hydroxylated monoclinic ZrO2(001), with 7.5 bridging OH per nm², after adsorbing 0.9 HF per nm², 1.07 nm² cell by r2SCAN+rVV10 -> no. of broken back bonds (whole cell) 0
Ta(110) with 7.3 F per nm² on its terrace, etch step *TaOF + *F → TaOF2(g) (the Ta is an adatom, and takes F from the terrace), 1.23 nm² cell by rev-vdW-DF2//r2SCAN+rVV10 (remark: not checked against measurements; its electronic state is in doubt) -> energy of reaction to the adsorbed products, desorption energy not included 0.22 eV
cubic Ru in Fm-3m, pure shear stress on the (110) plane in the [1-10] direction by DFT-PBEsol (remark: not checked against measurements; in r2SCAN an instability sets in before the peak) -> shear strain (engineering) at peak stress 26.3 %
bare α-Al2O3(1-102), C atom (in C3H9Si; bonded to 3 H and Si; one of 3 alike) of reacted SiMe3Cl (split into C3H9Si (on O) and Cl (on Al)), coverage 0.82 per nm² by PBEsol ΔSCF on r2SCAN+rVV10 geometries (remark: its lab check passed, but had no case like this; other products may be lower) -> C 1s core-level binding energy (CLBE, from the surface's pre-adsorption vacuum level, aligned to one measured peak) 289.57 eV
amorphous InGaZnO4, reaction Ga-O + CH3OH → Ga-OCH3 + H-O of one molecule with one Ga-O bond, at one 1.84 Å bond picked for a low transition state, with the attacked Ga bonded to 4 O, and the leaving O to 3 Ga at angles of 114° and 152° to the bond by PBE0-D3(BJ) on r2SCAN+rVV10 geometries (remark: a learned potential made the glass; the attacked bond doesn't fully break; a higher saddle may lie on the way) -> theoretical supercell bandgap at the Γ point in the transition state 3.43 eV
amorphous In-Ga-O with In:Ga = 2:1, O atom (bonded to 2 In and 1 Ga; 2.92 Å from the defect) at an O vacancy (charge 0; the missing O was bonded to 2 In and 2 Ga; nearest metals Ga at 1.6 Å, Ga at 1.7 Å, In at 2.6 Å, In at 2.8 Å and Ga at 3.4 Å) by HSE06 on r2SCAN geometries (remark: such values missed their lab check; a learned potential made the glass; includes a lasting rearrangement of the glass) -> ¹⁷O quadrupolar coupling constant C_Q 5.50 MHz
H-terminated Si(100)-(2×1) (one H per dimer atom), band of the C-H stretch of CH2 bonded to C and N (the 4th highest in wavenumber of 4 such; one mode per cell) at the reacting site after the step Si-H* + Hf(NEt2)4 → Si-Hf(NEt2)3* + HNEt2, 1.2 nm² surface cell by DFT-PBEsol (remark: not checked against measurements; the product may have lower forms; rough, from few k-points) -> infrared intensity per cell, sum of the two in-plane polarizations 84 km/mol
4H-SiC in P63mc, Re on Si's site, in its lowest form at each charge by DD-r2SCAN (remark: not checked against measurements) -> lowest principal elastic dipole moment at charge -1 and E_F = E_v (positive sign: defect expands the lattice) 10.0 eV, middle principal elastic dipole moment at charge -1, Fermi level at VBM (sign convention: positive expands the crystal) 10.0 eV, largest principal value of the elastic dipole tensor in charge state -1 with the Fermi level at the VBM (positive for lattice expansion) 13.3 eV
gaseous MnO, name: manganese monoxide by binary-encounter-Bethe (BEB) theory on Hartree-Fock orbitals with an ωB97M-V threshold (remark: not checked against measurements; its ionization threshold is unsure) -> total electron-impact ionization cross section at 10 eV 0.327 Å², total electron-impact ionization cross section at 12 eV 0.807 Å², total electron-impact ionization cross section at 15 eV 1.46 Å², total electron-impact ionization cross section at 20 eV 2.47 Å², total electron-impact ionization cross section at 30 eV 3.80 Å², total electron-impact ionization cross section at 50 eV 4.86 Å²
Ti diffusion along the Σ5 (001) twist grain boundary in bcc Mo by DFT-r2SCAN (remark: this method missed its lab check) -> activation energy Q for diffusion parallel to [310], incl. any defect formation 2.57 eV, activation energy Q for diffusion parallel to [-130], incl. any defect formation 2.57 eV, change in diffusion activation energy from bulk to boundary (direction of lowest activation energy) -1.99 eV, activation energy in the easiest direction minus the bulk value, plus the segregation energy -1.88 eV
cubic AlNb3 in Pm-3n, freestanding 0.92-nm-diameter nanowire oriented along the [110] direction, 28 atoms per unit cell, composition Al7Nb21 by PBEsol on rescaled r2SCAN geometries (remark: functionals differ widely on its moments) -> highest atom-resolved magnetic moment 0.00 μ_B
amorphous Ga-Zn oxide (Ga:Zn = 2:1), O atom (bonded to 2 Ga and 1 Zn at 1.82 to 1.97 Å) (the lower in coupling of 2 such), defect-free, quenched sample 8 by r2SCAN with semicore states (remark: such values missed their lab check; a learned potential made the glass) -> ¹⁷O quadrupolar coupling constant C_Q 5.16 MHz
ZrHfO4 in Pc, lanthanum–carbon complex (La_Zr–C_O), polar orthorhombic polymorph, (001) planes occupied alternately by hafnium and zirconium, defect of net charge -1 at the oxygen position 2.13 to 2.25 Å from 2 Hf and 2.13 to 2.26 Å from 2 Zr by DFT-r2SCAN (remark: such values missed their lab check) -> O 1s binding energy shift from the defect-free crystal in the initial-state approximation, for one atom 2.4 Å from the defect centre (lower value of 2 site types at this distance) -0.33 eV, initial-state O 1s core-level binding energy shift relative to the pristine crystal for an atom 2.4 Å from the defect center (higher value of 2 inequivalent site types at that distance) -0.24 eV, O 1s binding energy shift relative to defect-free bulk in the initial-state approximation (single atom 2.7 Å from the defect centre) 0.07 eV, O 1s binding energy shift from the defect-free crystal in the initial-state approximation, for one atom 2.8 Å from the defect centre (lower value of 2 site types at this distance) -0.39 eV, initial-state O 1s core-level binding energy shift relative to the pristine crystal for an atom 2.8 Å from the defect center (higher value of 2 inequivalent site types at that distance) 1.40 eV, O 1s binding energy shift relative to defect-free bulk in the initial-state approximation (single atom 3.0 Å from the defect centre) -0.47 eV
zinc-blende GaSb in F-43m, Ir on Ga's site by r2SCAN+rVV10 with HSE06 band edges (remark: an unsure finite-size correction; such peaks were too low in GaN) -> emission peak energy for radiative hole capture in charge state -1 0.53 eV
aqueous cleavage of the Si-Si bond of SiF2-Si on an edge of a ten-atom silicon cage capped with H, as on a (100) face (a cluster model of silicon), by F⁻ with NH4⁺, associative reaction path, 1 M etchant as a preformed complex, 3 added explicit waters by ωB97M-V/SMD//B3LYP-D4 (remark: this method missed its lab check) -> electronic energy ΔE of the prereaction complex referenced to the free reactants -51.9 kJ/mol, electronic energy of the first saddle point (Si–F bond formation) measured from the separated reactants -53.1 kJ/mol, electronic energy of INT1 (adduct) relative to the isolated reactants -81.7 kJ/mol, electronic energy of the second intermediate (bond cleaved, new group on the central atom) relative to the separated reactants -28.6 kJ/mol, electronic energy change from the separated reactants to the third transition state, in which a new Si–O bond is formed -34.4 kJ/mol, electronic reaction energy from the separated reactants to the third intermediate, bond broken, new group on the center -41.0 kJ/mol
amorphous In2O3, O atom (neighbours In at 2.13 Å (which has 6 O), In at 2.17 Å (6 O), In at 2.21 Å (5 O), In at 2.31 Å (6 O); 2.37 Å from the defect) at an O vacancy holding one H (charge +1; as H on metal; the missing O was bonded to 4 In; nearest metals In at 2.0 Å, In at 2.4 Å, In at 2.5 Å, In at 2.6 Å and In at 3.4 Å) by HSE06 ΔSCF on r2SCAN geometries (remark: not checked against measurements; a learned potential made the glass; without the cell's charged background, about 0.2 eV higher per unit of positive charge) -> oxygen 1s core-level binding energy minus its mean value in the film without defects 0.08 eV
gaseous InHBr, name: bromohydridoindium by G0W0@ωB97X-D3(BJ)//ωB97X-D3(BJ) (remark: not checked against measurements) -> ionisation energy of occupied level 1, counted from the highest, degenerate levels grouped 8.3 eV, ionisation energy of occupied level 2, counted from the highest, degenerate levels grouped 10.5 eV, ionisation energy of occupied level 3, counted from the highest, degenerate levels grouped 10.8 eV, ionisation energy of occupied level 4, counted from the highest, degenerate levels grouped 11.6 eV, ionisation energy of occupied level 5, counted from the highest, degenerate levels grouped 13.7 eV, ionisation energy of occupied level 6, counted from the highest, degenerate levels grouped 14.4 eV
A-La2O3, vacancy–silicon complex (V_O–Si_La), charge +2, spin 1/2, on the O site with 6 La at a mean 2.73 Å, about Cs symmetry, nucleus: La with 6 O at 2.32 to 2.70 Å, 4.14 Å from the atom with the most spin, mean of 2 alike by r2SCAN on HSE06 geometries -> integrated spin magnetization in the atom's Voronoi volume 0.101 electrons
wurtzite GaN in P6_3mc, zinc–iron complex (Zn_Ga–Fe_Ga), minimum-energy configuration at every charge state by DFT-r2SCAN (remark: not checked against measurements) -> charge-state -1 relaxation volume, Fermi level pinned to the valence band edge 2.4 Å³, defect relaxation volume in charge state -1 at E_F = E_CBM -3.3 Å³, dE_f/dε_∥ ((001) biaxial strain, tension positive, charge state -1, E_F = E_VBM) -23 meV/%, rate of change of formation energy with axial tensile strain, stress applied along [100] only, charge -1, electron chemical potential at the valence band maximum -8 meV/%
O vacancy near the SiO2/polar-Al0.25Ga0.75N interfaces, 5.9 Å into the amorphous SiO2 from interface 1, the metal face, (0001), of Al0.25Ga0.75N against SiO2, total charge 0, reaction: among the atoms of Si-Si + H2, a step that breaks H-H and forms Si-H and Si-H by RPBE (remark: one path at one site in one model; a more direct path may be much lower; may include a change elsewhere in the stack; not checked against measurements) -> energy of the transition state with respect to the neutral site plus free H2 2.20 eV
initially clean rutile GeO2(110) with 5.6 O atoms per nm² each replaced by 2 Cl atoms, reaction O(surface) + Cl2(g) → 2 Cl(surface) + 1/2 O2(g), 1.07 nm² supercell by rev-vdW-DF2//r2SCAN+rVV10 (remark: not checked against measurements; a rebuilt layer, which a real surface needn't reach; sensitive to the slab's thickness) -> mean reaction energy between zero coverage and this coverage 0.06 eV
monoclinic Al7BN8 in Cm, lead dopant on a boron site, alloy with an ordered atomic arrangement by DD-RSH-CAM (remark: a charge may not be stable; this method missed its lab check on levels) -> full width at half maximum of the emission band at 300 K for hole capture at charge 0 0.66 eV
slab model of the orthorhombic Pca21 Hf0.5Zr0.5O2 (100) surface (free-standing, 6 cation layers), polar along c, Hf and Zr alternating plane by plane, 1×2 supercell, clean, 2 Ga replacing Hf and 1 missing O per 51 Å² cell, dopants placed in the subsurface cation layer of the face that had the lower vacuum level prior to doping by r2SCAN+rVV10 (remark: this method missed its lab check; the doped film is only metastable; the doped film is only metastable with the dopants in the middle) -> E_seg(Ga) vs. slab center, negative means segregation is favored -0.565 eV per Ga
β-Ga2O3 in C2/m, Ca on Ga's site next to interstitial H, on the Ga site with 6 O neighbours at a mean 2.00 Å, net spin 1 μB at charge +1 and 0 μB at charge 0 by HISS (remark: the host also self-traps holes; such barriers missed their lab check, and real ones can be far lower) -> classical hole trapping barrier from configuration-coordinate potential energy curves, defect charge 0 before capture 0.01 eV, activation barrier for capture of a hole at charge 0, Marcus model 0.02 eV